{"compound": "indium(III) phosphide (InP)", "space_group": "F4̄3m, #216", "system": "ordered As-for-P substitution (1 per 8 P sites), neutral In₈P₇As supercell, space group F4̄3m, uniaxial tension along [111], all other stress components relaxed", "method": "r2SCAN", "shortest In-P distance (among the unstrained crystal's neighbours, at the highest stress) [Å]": 2.58, "longest In-P distance (among the unstrained crystal's neighbours, at the highest stress) [Å]": 2.97, "shortest In-As distance (among the unstrained crystal's neighbours, at the highest stress) [Å]": 2.65, "longest In-As distance (among the unstrained crystal's neighbours, at the highest stress) [Å]": 2.95}